First-principles data

We ran r²SCAN on P replacing In near the interface between pseudomorphic In$_{0.5}$Ga$_{0.5}$As and the InP(001) substrate (6.8 Å into the InP from interface 1, at a site bonded to 4 P, Fermi level at the VBM of In0.5Ga0.5As, against black P and tetragonal In) (remark: one site in one model; not checked against measurements) and found that its defect formation energy E$_f$ for q = +2 is 2.17 eV, its defect formation energy E$_f$ for q = +1 is 2.40 eV, its defect formation energy E$_f$ for q = 0 is 2.80 eV and its defect formation energy E$_f$ for q = -1 is 3.77 eV.

When a single Al adatom on Au(111) under 1.5% of biaxial compression is calculated with r2SCAN+rVV10, the ΔE for adatom–surface atom exchange is -0.408 eV.